First-principles data

We ran DFT (PBEsol) on the neutral Ge vacancy in GeC$_2$Si$_5$ (space group No. 38) (calculated in a cell of 32 atoms) and found that its average outward displacement of the defect's nearest neighbors is -0.278 Å and its maximum displacement of a host atom from its unrelaxed position is 0.426 Å.

When the neutral Pd vacancy in PdAu (space group No. 166) (calculated in a cell of 32 atoms) is calculated with DFT (r2SCAN), the average outward displacement of the defect's nearest neighbors is -0.030 Å and the maximum displacement of a host atom from its unrelaxed position is 0.049 Å.

We ran DFT (r2SCAN) on the neutral Se vacancy in CuAu-type CuInSe$_2$ (calculated in a cell of 32 atoms) and found that its average outward displacement of the defect's nearest neighbors is 0.062 Å and its maximum displacement of a host atom from its unrelaxed position is 0.589 Å.

When a neutral In antisite on the Sb site in In$_3$As$_2$Sb (space group No. 156) (calculated in a cell of 24 atoms) is calculated with DFT (PBEsol), the average outward displacement of the defect's nearest neighbors is -0.002 Å and the maximum displacement of a host atom from its unrelaxed position is 0.092 Å.

When a neutral Cu vacancy in Cu2NF (space group P-4m2) (32-atom cell) is calculated with DFT (PBE), the average outward displacement of the defect's nearest neighbors is 0.068 Å and the maximum displacement of a host atom from its unrelaxed position is 0.293 Å.

When a neutral Ge antisite on the Sn site (site 2 of 3) in SnSiGe$_2$ (space group No. 156) (calculated in a cell of 36 atoms) is calculated with DFT (PBEsol), the average outward displacement of the defect's nearest neighbors is -0.138 Å and the maximum displacement of a host atom from its unrelaxed position is 0.155 Å.

We ran DFT (PBE) on the neutral Al vacancy (site 3 of 4) in Al$_4$HfZrC$_5$ (space group No. 160) (calculated in a cell of 33 atoms) and found that its average outward displacement of the defect's nearest neighbors is 0.037 Å and its maximum displacement of a host atom from its unrelaxed position is 0.137 Å.

When a neutral Ga-on-In antisite (site 1 of 2) in In2Ga3N5 (space group R3m) (30-atom cell) is calculated with DFT (PBEsol), the average outward displacement of the defect's nearest neighbors is -0.158 Å and the maximum displacement of a host atom from its unrelaxed position is 0.177 Å.

We ran DFT (r2SCAN) on the neutral Ga vacancy in GaAlSb$_2$ (space group No. 156) (calculated in a cell of 36 atoms) and found that its average outward displacement of the defect's nearest neighbors is -0.176 Å and its maximum displacement of a host atom from its unrelaxed position is 0.302 Å.

We ran rev-vdW-DF2 on the neutral W vacancy in WMoSe$_3$Te (space group No. 156) (calculated in a cell of 24 atoms) and found that its average outward displacement of the defect's nearest neighbors is -0.001 Å and its maximum displacement of a host atom from its unrelaxed position is 0.356 Å.

We ran DFT (PBEsol) on a neutral Zr antisite on the Ta site (site 3 of 3) in Zr$_2$Ta$_5$C$_7$ (space group No. 12) (calculated in a cell of 28 atoms) and found that its average outward displacement of the defect's nearest neighbors is 0.045 Å and its maximum displacement of a host atom from its unrelaxed position is 0.050 Å.

We ran DFT (PBEsol) on the neutral Al vacancy (4-fold site) in Al$_4$GeO$_8$ (space group No. 12) (calculated in a cell of 26 atoms) and found that its average outward displacement of the defect's nearest neighbors is 0.155 Å and its maximum displacement of a host atom from its unrelaxed position is 0.245 Å.

When the neutral Al vacancy in LiAlO$_2$ (space group No. 92) (calculated in a cell of 32 atoms) is calculated with DFT (PBEsol), the average outward displacement of the defect's nearest neighbors is 0.177 Å and the maximum displacement of a host atom from its unrelaxed position is 0.314 Å.

We ran DFT (r2SCAN) on the neutral Ta vacancy in TaNb$_2$N$_3$ (space group No. 187) (calculated in a cell of 24 atoms) and found that its average outward displacement of the defect's nearest neighbors is 0.082 Å and its maximum displacement of a host atom from its unrelaxed position is 0.115 Å.

We ran DFT (PBEsol) on a neutral B antisite on the N site (next to 1 Al and 3 B) in AlBN$_2$ (space group No. 156) (calculated in a cell of 36 atoms) and found that its average outward displacement of the defect's nearest neighbors is 0.063 Å and its maximum displacement of a host atom from its unrelaxed position is 0.141 Å.

We ran DFT (r2SCAN) on the neutral Rb vacancy in CsRbKCrF$_6$ (space group No. 216) (calculated in a cell of 40 atoms) and found that its average outward displacement of the defect's nearest neighbors is 0.170 Å and its maximum displacement of a host atom from its unrelaxed position is 0.188 Å.

When the neutral Te vacancy (next to 3 Sc) in ScGe$_2$SbTe$_5$ (space group No. 156) (calculated in a cell of 36 atoms) is calculated with rev-vdW-DF2, the average outward displacement of the defect's nearest neighbors is 0.117 Å and the maximum displacement of a host atom from its unrelaxed position is 0.193 Å.

When the neutral As vacancy (next to 1 Al and 3 Ga) in Ga$_4$AlAs$_2$Sb$_3$ (space group No. 160) (calculated in a cell of 30 atoms) is calculated with DFT (PBE), the average outward displacement of the defect's nearest neighbors is -0.230 Å and the maximum displacement of a host atom from its unrelaxed position is 0.846 Å.

We ran DFT (PBEsol) on the neutral Ga vacancy (site 1 of 2) in In$_2$Ga$_2$AlP$_5$ (space group No. 8) (calculated in a cell of 30 atoms) and found that its average outward displacement of the defect's nearest neighbors is -0.237 Å and its maximum displacement of a host atom from its unrelaxed position is 0.696 Å.

We ran PBE+D3(BJ) on a neutral As-on-Sb antisite (site 3 of 3) in AsSb3Se3Te3 (space group Cm) (30-atom cell) and found that its average outward displacement of the defect's nearest neighbors is -0.089 Å and its maximum displacement of a host atom from its unrelaxed position is 0.115 Å.

We ran DFT (PBE) on a neutral N vacancy (next to 1 Al and 3 In) in In3GaAl2N6 (space group P3m1) (36-atom cell) and found that its average outward displacement of the defect's nearest neighbors is 0.035 Å and its maximum displacement of a host atom from its unrelaxed position is 0.567 Å.

We ran DFT (r2SCAN) on a neutral Ru vacancy in RuB2 (space group Pmmn) (24-atom cell) and found that its average outward displacement of the defect's nearest neighbors is -0.076 Å and its maximum displacement of a host atom from its unrelaxed position is 0.121 Å.

We ran DFT (r2SCAN) on the neutral Mn vacancy in MnS (space group No. 166) (calculated in a cell of 28 atoms) and found that its average outward displacement of the defect's nearest neighbors is 0.124 Å and its maximum displacement of a host atom from its unrelaxed position is 0.133 Å.

We ran DFT (PBEsol) on a neutral Mo vacancy in W2Mo (space group P-3m1) (27-atom cell) and found that its average outward displacement of the defect's nearest neighbors is -0.013 Å and its maximum displacement of a host atom from its unrelaxed position is 0.027 Å.

We ran DFT (PBEsol) on the neutral N vacancy in Hf$_5$CN$_4$ (space group No. 87) (calculated in a cell of 30 atoms) and found that its average outward displacement of the defect's nearest neighbors is 0.053 Å and its maximum displacement of a host atom from its unrelaxed position is 0.067 Å.

We ran DFT (PBEsol) on the neutral Zn vacancy in Zn$_2$SSe (space group No. 115) (biaxially strained by -0.8% in the (001) plane, cell of 32 atoms) and found that its average outward displacement of the defect's nearest neighbors is -0.139 Å and its maximum displacement of a host atom from its unrelaxed position is 0.223 Å.

When the neutral Se vacancy (site 1 of 5) in In$_6$Se$_5$S (space group No. 8) (calculated in a cell of 36 atoms) is calculated with PBE+D3(BJ), the average outward displacement of the defect's nearest neighbors is -0.315 Å and the maximum displacement of a host atom from its unrelaxed position is 0.360 Å.

We ran DFT (r2SCAN) on a neutral Te antisite on the Ge site (site 4 of 4) in Ge$_4$STe$_3$ (space group No. 6) (calculated in a cell of 32 atoms) (remark: doubtful: the result may have an error that comes from the set-up or the analysis) and found that its average outward displacement of the defect's nearest neighbors is 0.588 Å.

When the neutral Hf vacancy (next to 3 C and 3 N) in Hf$_4$Zr$_2$C$_3$N$_3$ (space group No. 8) (calculated in a cell of 24 atoms) is calculated with DFT (r2SCAN), the average outward displacement of the defect's nearest neighbors is 0.117 Å and the maximum displacement of a host atom from its unrelaxed position is 0.140 Å.

When the neutral W vacancy (site 2 of 3) in W$_3$MoO$_{12}$ (space group No. 99) (calculated in a cell of 32 atoms) is calculated with DFT (PBEsol), the average outward displacement of the defect's nearest neighbors is -0.369 Å and the maximum displacement of a host atom from its unrelaxed position is 1.767 Å.

When a neutral Ru antisite on the Nb site in NbRu$_3$Al$_2$ (space group No. 65) (calculated in a cell of 24 atoms) is calculated with DFT (PBEsol), the average outward displacement of the defect's nearest neighbors is 0.003 Å and the maximum displacement of a host atom from its unrelaxed position is 0.070 Å.

When the neutral Ti vacancy (site 3 of 3) in HfTi$_5$N$_6$ (space group No. 164) (calculated in a cell of 48 atoms) is calculated with DFT (PBEsol), the average outward displacement of the defect's nearest neighbors is 0.069 Å and the maximum displacement of a host atom from its unrelaxed position is 0.087 Å.